First-principles data

## GeIn$_{3}$SbSe$_{7}$ in P3m1, trigonal, neutral Ge-on-In antisite defect (Ge$_{\mathrm{In}}$) (site 2 of 3), 36-atom cell, μ$_{i}$ = μ$_{i}$(pure element)
PET-OMat-S (machine-learned potential) results
remark: doubtful: it includes the strain energy of another functional's geometry
formation enthalpy: 1.00 eV

## LiOH in P4/nmm, tetragonal, neutral H interstitial (H$_{\mathrm{i}}$), 48-atom cell, μ$_{i}$ = μ$_{i}$(pure element)
r2SCAN+D4 results
remark: doubtful: the cell isn't fully relaxed
formation enthalpy: 2.85 eV

## TaScGe$_{2}$Te$_{2}$ in P4mm, tetragonal, neutral Te interstitial (Te$_{\mathrm{i}}$), 24-atom cell, μ$_{i}$ = μ$_{i}$(pure element)
DFT (LDA) results
remark: doubtful: it includes the strain energy of another functional's geometry
formation enthalpy: 6.00 eV

## MoWS$_{3}$Se in Cm, monoclinic, neutral missing Se atom (v$_{\mathrm{Se}}$), 36-atom cell, μ$_{i}$ = μ$_{i}$(pure element)
r2SCAN+rVV10 results
remark: doubtful: it includes the strain energy of another functional's geometry
formation enthalpy: 2.57 eV